First-principles data

* orthorhombic C2 Ni1 Tb1 (Amm2): PBEsol+U magnetic moment 1.54 Bohr magnetons per atom
* rhombohedral Bi1 Ca1 Fe2 O6 (R3), opposite spins on successive (0001) layers: MS-B86bl magnetic moment 0.15 Bohr magnetons per atom
* AlVSe4 (P2/m): rev-vdW-DF2 magnetic moment 0.03 Bohr magnetons per atom
* cubic Co4 N1 (Pm-3m), pressurized to 4 GPa: WC magnetic moment 1.23 Bohr magnetons per atom
* EuPtAl2 (Cmcm): HSE magnetic moment 1.80 Bohr magnetons per atom
* tetragonal Fe1 Ir1 Pt6 (I4/mmm), ε_biax = +2% in the (001) plane: GGA-PBEsol magnetic moment 0.55 Bohr magnetons per atom
* FeCo2S4 (C2/m): GGA-PBEsol magnetic moment 0.16 Bohr magnetons per atom
* orthorhombic Bi2 Co1 Fe1 O8 (Cmmm), pressurized to 3 GPa: r²SCAN magnetic moment 0.39 Bohr magnetons per atom
* AmBr2 (P21/c): PBEsol+U+SOC magnetic moment 2.24 Bohr magnetons per atom
* monoclinic S8 Ta2 Ti1 V1 (P2/m): BEEF-vdW magnetic moment 0.14 Bohr magnetons per atom
* tetragonal Co3 Mn1 Pd3 Pt1 (P4mm): TM magnetic moment 1.29 Bohr magnetons per atom
* Mn2N (Pnnm), +2% biaxial strain in the (001) plane, other dimensions held: HSE magnetic moment 2.22 Bohr magnetons per atom